DFT results

ordered W0.5Mo0.5Se0.5S1.5 (P3m1, trigonal) was studied in r2SCAN+rVV10, where its electrons per atom (filled shells, S 3p) equals 4.3 and its band centre from the valence band top (filled shells, S 3p) equals -4.13 eV.